| Formula | Symmetry | System | Method | Remark | Result |
|---|---|---|---|---|---|
| (110) intermetallic Ti4Al5 surface | #139 | 18.3 Å thick film | HISS | - | near-Fermi-level density of states (DOS, window half-width ≈ 0.2 eV) 0.521 states/eV per atom |
| brownmillerite C2A | - | Ti on the Ca site, site fraction 1/8 | HSE06 | - | substitutional energy 2.0 eV |
| ordered Mg3In0.75Ga0.25 | #123 | Au on the Mg site (site 4 of 5), site fraction 1/48 | r2SCAN+SOC | doubtful: it includes the strain energy of another functional's geometry | substitutional energy -0.8 eV |
| Sc7P3 (scandium phosphide) | #186 | W on the Sc site (site 1 of 3), site fraction 1/28 | WC | doubtful: it includes the strain energy of another functional's geometry | substitutional energy 0.8 eV |
| (10-10) intermetallic Ca6PdBi2 surface | #189 | 7.2 Å thick film | optB88-vdW | - | near-Fermi-level density of states (DOS, window half-width ≈ 0.2 eV) 0.550 states/eV per atom |
| Ba2LaTaO6 (barium lanthanum tantalum oxide) | #148 | Y on the Ta site, site fraction 1/4 | AM05 | - | total magnetization of the cell 1.98 μ_B; largest local spin magnetic moment μ_spin 0.204 μ_B |
| intermetallic Mg3Ni8Sn | #8 | neutral missing Mg atom (next to 4 Mg and 12 Ni), 36-atom supercell, elemental reference states | r2SCAN | - | defect formation energy 2.2 eV |
| CaH2O2 | P-3m1 | neutral H vacancy, 45-atom cell, from the pure elements | r2SCAN+D3(BJ) | - | defect formation energy 3.0 eV |